Computed values

willemite-II silicon nitride [I-43d]; LDA (VWN) (remark: doubtful: it includes the strain energy of another functional's geometry); ΔE (vs. P63/m phase): 79.28 meV per atom